| Crystal | System | Method | Remark | Result |
|---|---|---|---|---|
| wurtzite Al0.67Sc0.33N with Ca on 4.17% of the cation sites and O on 4.17% of the anion sites | stress-free, one quasi-random Al30Sc16Ca2N46O2 cell, single domain | r²SCAN+rVV10 | - | clamped-ion piezoelectric constant e33 -0.43 C/m2; internal-strain part of the piezoelectric stress constant e33 3.32 C/m2; elastic constant C33 without internal-strain relaxation 346 GPa |
| wurtzite Al0.67Sc0.33N with Mg on 4.17% of the cation sites and O on 4.17% of the anion sites | stress-free, one quasi-random Al30Sc16Mg2N46O2 cell, single domain | r²SCAN+rVV10 | - | clamped-ion piezoelectric constant e33 -0.45 C/m2; internal-strain part of the piezoelectric stress constant e33 3.31 C/m2; elastic constant C33 without internal-strain relaxation 350 GPa |
| Al0.75Sc0.25N (wurtzite), Zr content 6.25% of cation sites, compensating cation vacancies 2.08% of cation sites | (0001) film at -1% biaxial strain, one quasi-random Al32Sc12Zr3N48 cell, single domain | r²SCAN+rVV10 | - | clamped-ion piezoelectric constant e33 -0.49 C/m2; internal-strain part of the piezoelectric stress constant e33 3.00 C/m2; elastic constant C33 without internal-strain relaxation 389 GPa |
| vacancy-compensated 12.5 cation% Al-doped HfO2 in the polar Pca21 structure (3.12% of O sites vacant, layer-by-layer dopant filling of adjoining cation planes stacked along a) | stress-free, Hf28Al4O62 cell, single domain, axis 1 the long one and 3 along the polarization as counted from fluorite | r²SCAN+rVV10 | - | clamped-ion piezoelectric constant e33 0.46 C/m2; internal-strain part of the piezoelectric stress constant e33 -2.53 C/m2; elastic constant C33 without internal-strain relaxation 459 GPa |
| lanthanum-doped wurtzite Al0.67Sc0.33N (16.7% of cation sites) | (0001) film at -1% biaxial strain, one quasi-random Al24Sc16La8N48 cell, single domain | r²SCAN+rVV10 | - | clamped-ion piezoelectric constant e33 -0.65 C/m2; internal-strain part of the piezoelectric stress constant e33 2.54 C/m2; elastic constant C33 without internal-strain relaxation 334 GPa |
| polar orthorhombic (Pca21) Hf0.5Zr0.5O2 with Ba on 9.38% of the cation sites and compensating vacancies on 4.69% of the O sites | stress-free, one quasi-random Zr15Hf14Ba3O61 cell, single domain, axis 1 the long one and 3 along the polarization as counted from fluorite | r²SCAN+rVV10 | a more distorted form of the stress-free polar phase is lower | clamped-ion piezoelectric constant e33 0.45 C/m2; internal-strain part of the piezoelectric stress constant e33 -2.33 C/m2; elastic constant C33 without internal-strain relaxation 391 GPa |
| polar orthorhombic (Pca21) Hf0.5Zr0.5O2 with Sc on 6.25% of the cation sites and compensating vacancies on 1.56% of the O sites | (111) film at +2% biaxial strain, one quasi-random Hf15Zr15Sc2O63 cell, single domain, axis 1 the long one and 3 along the polarization as counted from fluorite | r²SCAN+rVV10 | - | clamped-ion piezoelectric constant e33 0.58 C/m2; internal-strain part of the piezoelectric stress constant e33 -1.81 C/m2; elastic constant C33 without internal-strain relaxation 419 GPa |
| polar orthorhombic ZrO2 (space group Pca2_1) with 12.5% of the cations replaced by La and 12.5% by Ta | stress-free, one quasi-random Zr24La4Ta4O64 cell, single domain, axis 1 the long one and 3 along the polarization as counted from fluorite | r²SCAN+rVV10 | the polar phase is strongly distorted; functionals disagree widely | clamped-ion piezoelectric constant e33 0.45 C/m2; internal-strain part of the piezoelectric stress constant e33 -2.87 C/m2 |
| gallium-doped wurtzite Al0.67Sc0.33N (16.7% of cation sites) | (0001) film at -1% biaxial strain, one quasi-random Al24Sc16Ga8N48 cell, single domain | r²SCAN+rVV10 | - | clamped-ion piezoelectric constant e33 -0.68 C/m2; internal-strain part of the piezoelectric stress constant e33 2.65 C/m2; elastic constant C33 without internal-strain relaxation 378 GPa |
| scandium-doped wurtzite GaN (41.7% of cation sites) | (0001) film at -1% biaxial strain, one quasi-random Ga28Sc20N48 cell, single domain | r²SCAN+rVV10 | - | clamped-ion piezoelectric constant e33 -0.93 C/m2; internal-strain part of the piezoelectric stress constant e33 2.52 C/m2; elastic constant C33 without internal-strain relaxation 348 GPa |
| polar orthorhombic (Pca21) HfO2 with Y on 6.25% of the cation sites and compensating vacancies on 1.56% of the O sites | (001) film at +3% biaxial strain, one quasi-random Hf30Y2O63 cell, single domain, axis 1 the long one and 3 along the polarization as counted from fluorite | r²SCAN+rVV10 | - | clamped-ion piezoelectric constant e33 0.50 C/m2; internal-strain part of the piezoelectric stress constant e33 -3.05 C/m2; elastic constant C33 without internal-strain relaxation 412 GPa |
| wurtzite AlN with Ca on 16.7% of the cation sites and Hf on 16.7% of the cation sites | (0001) film at -3% biaxial strain, one quasi-random Al32Ca8Hf8N48 cell, single domain | r²SCAN+rVV10 | - | clamped-ion piezoelectric constant e33 -0.66 C/m2; internal-strain part of the piezoelectric stress constant e33 1.71 C/m2; elastic constant C33 without internal-strain relaxation 415 GPa |
| wurtzite AlN with In on 33.3% of the cation sites | (0001) film at +1% biaxial strain, one quasi-random Al32In16N48 cell, single domain | r²SCAN+rVV10 | - | clamped-ion piezoelectric constant e33 -0.55 C/m2; internal-strain part of the piezoelectric stress constant e33 2.03 C/m2; elastic constant C33 without internal-strain relaxation 405 GPa |
| polar orthorhombic (Pca21) HfO2 with Ti on 6.25% of the cation sites | (111) film at -2% biaxial strain, one quasi-random Hf30Ti2O64 cell, single domain, axis 1 the long one and 3 along the polarization as counted from fluorite | r²SCAN+rVV10 | - | clamped-ion piezoelectric constant e33 0.64 C/m2; internal-strain part of the piezoelectric stress constant e33 -2.39 C/m2; elastic constant C33 without internal-strain relaxation 476 GPa |
| wurtzite AlN with Zn on 12.5% of the cation sites and Hf on 12.5% of the cation sites | stress-free, one quasi-random Al36Zn6Hf6N48 cell, single domain | r²SCAN+rVV10 | - | clamped-ion piezoelectric constant e33 -0.53 C/m2; internal-strain part of the piezoelectric stress constant e33 2.73 C/m2; elastic constant C33 without internal-strain relaxation 426 GPa |
| polar orthorhombic (Pca21) Hf0.5Zr0.5O2 with Sn on 6.25% of the cation sites | stress-free, one quasi-random Hf15Zr15Sn2O64 cell, single domain, axis 1 the long one and 3 along the polarization as counted from fluorite | r²SCAN+rVV10 | - | clamped-ion piezoelectric constant e33 0.62 C/m2; internal-strain part of the piezoelectric stress constant e33 -2.42 C/m2; elastic constant C33 without internal-strain relaxation 438 GPa |
| polar orthorhombic (Pca21) Hf0.5Zr0.5O2 with Al on 6.25% of the cation sites and compensating vacancies on 1.56% of the O sites | (001) film at +1% biaxial strain, one quasi-random Hf15Zr15Al2O63 cell, single domain, axis 1 the long one and 3 along the polarization as counted from fluorite | r²SCAN+rVV10 | - | clamped-ion piezoelectric constant e33 0.53 C/m2; internal-strain part of the piezoelectric stress constant e33 -2.01 C/m2; elastic constant C33 without internal-strain relaxation 436 GPa |
| polar o-ZrO2 with 6.25% of the cations replaced by C | stress-free, one quasi-random Zr30C2O64 cell, single domain, axis 1 the long one and 3 along the polarization as counted from fluorite | r²SCAN+rVV10 | - | clamped-ion piezoelectric constant e33 0.57 C/m2; internal-strain part of the piezoelectric stress constant e33 -1.44 C/m2; elastic constant C33 without internal-strain relaxation 442 GPa |
| polar orthorhombic (Pca21) ZrO2 with Mg on 3.12% of the cation sites and compensating vacancies on 1.56% of the O sites | (001) film at +2% biaxial strain, one quasi-random Zr31MgO63 cell, single domain, axis 1 the long one and 3 along the polarization as counted from fluorite | r²SCAN+rVV10 | - | clamped-ion piezoelectric constant e33 0.57 C/m2; internal-strain part of the piezoelectric stress constant e33 -2.64 C/m2; elastic constant C33 without internal-strain relaxation 400 GPa |
| polar orthorhombic (Pca21) Hf0.5Zr0.5O2 with Ga on 12.5% of the cation sites and compensating vacancies on 3.12% of the O sites | (111) film at 0% biaxial strain, one quasi-random Hf14Zr14Ga4O62 cell, single domain, axis 1 the long one and 3 along the polarization as counted from fluorite | r²SCAN+rVV10 | - | clamped-ion piezoelectric constant e33 0.45 C/m2; internal-strain part of the piezoelectric stress constant e33 -1.73 C/m2; elastic constant C33 without internal-strain relaxation 435 GPa |
| wurtzite AlN with Sc on 50% of the cation sites, with the dopants filling whole columns along c | stress-free, Al24Sc24N48 cell, single domain | r²SCAN+rVV10 | functionals disagree widely | clamped-ion piezoelectric constant e33 -0.41 C/m2; internal-strain part of the piezoelectric stress constant e33 3.95 C/m2 |
| wurtzite ZnO with Mg on 66.7% of the cation sites | stress-free, one quasi-random Mg32Zn16O48 cell, single domain | r²SCAN+rVV10 | - | clamped-ion piezoelectric constant e33 -0.29 C/m2; internal-strain part of the piezoelectric stress constant e33 1.95 C/m2; elastic constant C33 without internal-strain relaxation 271 GPa |
| polar orthorhombic (Pca21) Hf0.5Zr0.5O2 with La on 12.5% of the cation sites and compensating vacancies on 3.12% of the O sites | stress-free, one quasi-random Hf14Zr14La4O62 cell, single domain, axis 1 the long one and 3 along the polarization as counted from fluorite | r²SCAN+rVV10 | functionals disagree widely | clamped-ion piezoelectric constant e33 0.47 C/m2; internal-strain part of the piezoelectric stress constant e33 -0.55 C/m2 |
| wurtzite GaN with Sb on 33.3% of the cation sites | stress-free, one quasi-random Ga32Sb16N48 cell, single domain | r²SCAN+rVV10 | functionals disagree widely | clamped-ion piezoelectric constant e33 -0.86 C/m2; internal-strain part of the piezoelectric stress constant e33 -0.70 C/m2 |